compound & space group & theory & E_surf [J m⁻²] \\
\hline
B₂CsO₆P (102) & C2/c, monoclinic & r2SCAN meta-GGA & 0.5 \\
FeGe₂LaO₇ (001) & P2₁/c, monoclinic & r2SCAN+U & 1.1 \\